Computed values

GGA-PBE run on Pt2GeSi in Pmma finished: a-axis lattice constant = 4.967 angstrom, lattice parameter b = 4.973 angstrom, c-axis lattice parameter = 5.046 angstrom, D_calc = 13.08 g/cm3, nearest-neighbor distance averaged over all atoms = 2.500 angstrom, separation of the closest pair of atoms = 2.496 angstrom